Within LDA, SnPt₅Sb in P4/mmm is found to have an atomic volume of 17.1 Å³/atom.
Within PET-OMat-S+D3(BJ) (machine-learned potential), Ga₂Te₂BrI in Cm is found to have an atomic volume of 33.4 Å³/atom.
LaCoP in I41md (+1.6% biaxial strain in the (001) plane) was studied in PBEsol, where its atomic volume equals 18.5 Å³/atom.
TiTa₄C₂N₃ in P3m1 was studied in r2SCAN, where its atomic volume equals 10.9 Å³/atom.
BeHgCd₂S₄ in Pmm2 was studied in PBEsol, where its atomic volume equals 21.7 Å³/atom.
Within r2SCAN, In₂Te in C2/m (remark: doubtful) is found to have an atomic volume of 30.8 Å³/atom.
Pt₂MnMg in Pmmm (uniaxial [110] strain of +0.75%) was studied in PBEsol, where its atomic volume equals 14.8 Å³/atom.
GaIn₂N₃ in P3̄m1 was studied in PET-OMAD-S (machine-learned potential), where its atomic volume equals 11.5 Å³/atom.
MgYAlSi2 in P3m1 was studied in PBEsol, where its atomic volume equals 20.8 Å³/atom.
Within r2SCAN, Zn₂Ag₄Si₂Se₃S₅ in P1 is found to have an atomic volume of 22.1 Å³/atom.
Within SG4, PbSn₃Si₂ in Imm2 is found to have an atomic volume of 30.1 Å³/atom.
Within LDA, AcSr₂NaTe₂Se₂ in P2/m is found to have an atomic volume of 31.7 Å³/atom.